Computed values

formula; space group; system; functional; remark; result
NbAl3; #139; oxygen atoms inserted at random interstitial positions, DO22 structure, 3.1 defects/100 lattice sites; r2SCAN on PBEsol geometries; -; "approx. Al share of PDOS(EF) 6 %; approx. Nb share of PDOS(EF) 92 %; approx. O share of PDOS(EF) 2 %"
Cu in place of one Si atom 4.4 Å below the Co/Si-terminated CoSi(100) surface; -; -; rev-vdW-DF2; "this method missed its lab check on pure metals; the clean slab may be magnetic"; substitution energy of Cu for Si relative to bulk Cu and bulk Si 1.63 eV
wurtzite-type AlN with lanthanum substituted on 25% of the cation sites; -; zero stress, single Al36La12N48 SQS, lowest-energy unconstrained switching path found, 48 f.u. reversed; LDA; not checked against measurements; activation barrier for ferroelectric switching 50.2 meV per formula unit
V_O in the a-SiO2/Mo(110) stack (two Mo(110) electrodes, O excess of 1.8 nm⁻²); -; within the amorphous SiO2 layer, d = 5.6 Å from the electrode's outermost plane, interface 1, 2 Si neighbours, 8.9×10¹³ cm^-2; LAK; one site in one model; "q at EF of the electrode 0.00 e; change in the electrode's Bader electron count caused by the defect -0.10"
initially bare Al(110), after adsorbing 1.1 F per nm²; -; removal of one surface atom as AlF(g), 0.90 nm² cell; r2SCAN+rVV10; "not checked against measurements; an upper bound"; removal energy of the most easily removed site found, with surface species providing any ligands 2.39 eV
beta-Ga2O3; -; substitutional calcium impurity at the gallium site (Ca_{Ga}), most stable configuration of each charge state; DD-r2SCAN; "the supercell may bias an open shell's anisotropy; not checked against measurements"; "rate of change of the formation energy with equibiaxial tensile strain in (001), charge +1, Fermi level at the top of the valence band -294 meV/%; strain derivative of the defect formation energy under uniaxial tension along [100], charge state +1, Fermi level at the VBM -69 meV/%"
loss of one Cl atom from adsorbed SiCl3 to the surface, forming SiCl2* and Cl*, on Si-terminated WSi2(112) in the tetragonal phase; -; -; optB88-vdW//rev-vdW-DF2; not checked against measurements; surface reaction energy ΔE, each adsorbate in its own cell -0.33 eV
wurtzite-type Al0.67Sc0.33N with gallium substituted on 16.7% of the cation sites; -; (0001) film, +3% biaxial strain, one Al24Sc16Ga8N48 SQS; PBEsol; the same calculation in HSE06 missed its lab check; calculated bandgap energy (counting any defect levels) 2.47 eV